Computed values

DFT (PBEsol) run on 2H-carborundum (P6₃mc), starting prototype: wurtzite finished: Debye temperature from elastic constants = 1136 K; vs observed: SiC (phase not stated): Debye temperature = 1200 K (298 K)
DFT (PBEsol) run on C2 Ta1 V1 (P-6m2) finished: E_f = -0.34 eV atom⁻¹